{"formula": "Pd6Na2SiH", "sg": "#225", "xc": "r²SCAN", "net moment [μB per atom]": 0.00}
{"formula": "magnesium scandium selenide", "sg": "#14", "xc": "r²SCAN", "net moment [μB per atom]": 0.00}
{"formula": "Ca9H18TeO17", "sg": "#8", "xc": "r2SCAN+rVV10", "net moment [μB per atom]": 0.00}
{"formula": "Nb3Ag2O7F3", "sg": "#9", "xc": "r2SCAN+rVV10", "net moment [μB per atom]": 0.00}
{"formula": "NaCl-type rubidium iodide", "xc": "HSE06", "net moment [μB per atom]": 0.00}
{"formula": "indium(II) selenide", "sg": "#140", "xc": "r2SCAN+rVV10", "net moment [μB per atom]": 0.00}
{"formula": "GaLi2BS4", "sg": "#7", "xc": "HSE06", "net moment [μB per atom]": 0.00}
{"formula": "NiCo2Mn2GeSb", "sg": "#31", "xc": "r²SCAN", "net moment [μB per atom]": 1.31}
{"formula": "Pt5NiCo3", "sg": "#44", "xc": "r²SCAN", "net moment [μB per atom]": 1.00}
{"formula": "In2Mo2Nb3B5", "sg": "#63", "xc": "r2SCAN+rVV10", "net moment [μB per atom]": 0.00}
{"formula": "BiSn12Cd6Mg6P23", "sg": "#1", "xc": "HSEsol", "net moment [μB per atom]": 0.00}
{"formula": "Ti7TeO16", "sg": "Cm", "xc": "PBEsol", "net moment [μB per atom]": 0.00}
{"formula": "Zr2Ir2SnTe", "sg": "P-4m2", "xc": "r²SCAN", "net moment [μB per atom]": 0.00}
{"formula": "ScRbTe2", "sg": "#166", "xc": "r2SCANh", "net moment [μB per atom]": 0.00}
{"formula": "MnYKO4", "sg": "#57", "xc": "r²SCAN", "remark": "the magnetic order is undecided", "net moment [μB per atom]": 0.43}
{"formula": "CuBa2S3", "sg": "#71", "xc": "r2SCAN+rVV10", "net moment [μB per atom]": 0.00}
{"formula": "KScIr5Ge2", "sg": "P4/mmm", "xc": "r²SCAN", "net moment [μB per atom]": 0.00}
{"formula": "OsC3O3F2", "sg": "#144", "xc": "r²SCAN", "net moment [μB per atom]": 0.00}
{"formula": "L12 Pt3Lu", "sg": "#221", "xc": "r²SCAN", "net moment [μB per atom]": 0.00}
{"formula": "UEuS2", "sg": "#129", "xc": "r²SCAN", "net moment [μB per atom]": 0.00}
{"formula": "SnCo", "sg": "#191", "xc": "r²SCAN", "net moment [μB per atom]": 0.00}
{"formula": "Pd7Sc", "sg": "#139", "xc": "r²SCAN", "net moment [μB per atom]": 0.00}
{"formula": "Ti5Si3Te", "sg": "#14", "xc": "r²SCAN", "net moment [μB per atom]": 0.00}
{"formula": "GaZnSrO", "sg": "#129", "xc": "r²SCAN", "net moment [μB per atom]": 0.00}
{"formula": "PtSiSb", "sg": "#61", "xc": "r²SCAN", "net moment [μB per atom]": 0.00}
{"formula": "CuHf5Ge3", "sg": "#193", "xc": "r²SCAN", "net moment [μB per atom]": 0.00}
{"formula": "CaCu5", "sg": "P6/mmm", "xc": "r²SCAN", "net moment [μB per atom]": 0.00}
{"formula": "Ti12Li8B32F", "sg": "#160", "xc": "r²SCAN", "net moment [μB per atom]": 0.00}
{"formula": "PtMgTe", "sg": "#216", "xc": "r2SCAN+rVV10", "net moment [μB per atom]": 0.00}
{"formula": "TlIn11Th2B14O42", "sg": "#148", "xc": "r²SCAN", "net moment [μB per atom]": 0.00}
{"formula": "diopside (calcium magnesium disilicate)", "sg": "#15", "xc": "r²SCAN", "net moment [μB per atom]": 0.00}
{"formula": "MnFe2Sb2P5O24S", "sg": "#1", "xc": "r2SCAN+U", "remark": "the magnetic order is undecided", "net moment [μB per atom]": 0.11}